DFT results

Within r2SCAN meta-GGA, La2PdZn4Ga3 [P-4m2, no. 115] is found to have a mean atoms-in-molecules (AIM) basin volume for La of 22.8 Å³, a mean atoms-in-molecules (AIM) basin volume for Pd of 21.4 Å³, a mean atoms-in-molecules (AIM) basin volume for Zn of 16.9 Å³ and a mean atoms-in-molecules (AIM) basin volume for Ga of 20.0 Å³.

Within r2SCAN meta-GGA, Sr2Mg6Si3 [P-62m, no. 189] is found to have a bulk modulus B0 of 45 GPa.

KCuCoSe3 [P21/m, no. 11] was studied in r2SCAN meta-GGA, where its Cu–Se nearest-neighbor distance equals 2.36 Å, its Co–Se nearest-neighbor distance equals 2.37 Å and its K–Se nearest-neighbor distance equals 3.32 Å.

Within r2SCAN meta-GGA, Ca2MgZn2 [Immm, no. 71] is found to have a ħω_p of 5.03 eV, an rms band velocity at the Fermi level of 6.93 ×10⁵ m/s, a resistivity–mean free path product (ρλ) of 14.4 ×10⁻¹⁶ Ω m², a minimum plasma frequency of 3.78 eV, a highest plasma frequency ωp in any direction of 5.61 eV and a best-axis ρλ of 11.9 ×10⁻¹⁶ Ω m².

Within r2SCAN shifted to the HSE06 gap, Pr4NS3Cl3 [P63mc] is found to have an ordinary index no at 589 nm (E ⊥ c) of 2.38 and a real part of the refractive index for E ∥ c at 589 nm of 2.44.

Ti6Ir5Zn [C2/m, no. 12] was studied in r2SCAN meta-GGA, where its Im ε_inter at ħω = 0.5 eV equals 28, its Im ε_inter at ħω = 0.75 eV equals 32, its Im ε_inter at ħω = 1 eV equals 36, its Im ε_inter at ħω = 1.25 eV equals 41, its Im ε_inter at ħω = 1.5 eV equals 38 and its Im ε_inter at ħω = 2 eV equals 28.

Within r2SCAN meta-GGA, Ba2Au3ZnGa4 [P-4m2] is found to have a ρλ product along the least favorable axis of 31.3 ×10⁻¹⁶ Ω m².

Ba4GeSI2 [P2/m] was studied in r2SCAN+rVV10, where its Im ε_inter at ħω = 3 eV equals 4.1 and its Im ε_inter at ħω = 5 eV equals 4.0.

ZnSnSbP [Cc, no. 9] was studied in r2SCAN+rVV10, where its principal EFG component Vzz at the Sb site equals -27.6 ×10²¹ V/m², its EFG asymmetry parameter η at the Sb site equals 0.54, its magnitude of e²qQ/h at the Sb site equals 363 MHz, its highest ν_NQR(Sb) equals 104 MHz, its principal EFG component Vzz at the P site equals -6.13 ×10²¹ V/m² and its EFG asymmetry parameter η at the P site equals 0.78.

Within r2SCAN meta-GGA, CaPbBi2O6 [R3, no. 146] is found to have an electron density-of-states effective mass of 20 m0, an electron effective density of states (Nc) at 300 K of 2.2e+21 cm^-3, a CB1–CB2 separation of 1.33 eV, an effective mass (holes) of 11 m0, a hole DOS effective mass of 13 m0 and a valence band effective density of states Nv at 300 K of 1.1e+21 cm^-3.

BaPtBi [C2/m] was studied in r2SCAN+rVV10, where its mean atoms-in-molecules (AIM) basin volume for Ba equals 28.8 Å³, its mean atoms-in-molecules (AIM) basin volume for Pt equals 26.6 Å³ and its mean atoms-in-molecules (AIM) basin volume for Bi equals 36.9 Å³.

CoGa2Se4 [I-4, no. 82] was studied in r2SCAN meta-GGA, where its mean atoms-in-molecules (AIM) basin volume for Co equals 14.4 Å³, its mean atoms-in-molecules (AIM) basin volume for Ga equals 14.7 Å³ and its mean atoms-in-molecules (AIM) basin volume for Se equals 30.9 Å³.